PBE+D3 predicts that AlGaN2 (P4/mmm) has a formation energy per atom of -0.71 eV atom⁻¹.
DFT-LDA gives Hg4SSeTe2 (P3m1, No. 156) a formation energy per atom of -0.13 eV atom⁻¹.
DFT (PBE) gives GeHf2O6 (C222, No. 21) a formation energy per atom of -2.64 eV atom⁻¹.
PET-OMat-S (machine-learned potential) gives AgGaSi (F-43m) a formation energy per atom of 0.18 eV atom⁻¹.
DFT (PBE) predicts that Zr2Si3C2Ge3 (R3m, No. 160) has a formation energy per atom of 0.17 eV atom⁻¹.
RPBE predicts that Fe2LaBaO6 (Fm-3m, No. 225) (ferromagnetic) has a formation energy per atom of -1.99 eV atom⁻¹.
vdW-DF-cx gives NiNaCsF4 (I4mm, No. 107) (remark: doubtful: it includes the strain energy of another functional's geometry) a formation energy per atom of -2.39 eV atom⁻¹.
LAK gives TiZrSe4 (P-3m1, No. 164) (remark: doubtful: it includes the strain energy of another functional's geometry) a formation energy per atom of -1.27 eV atom⁻¹.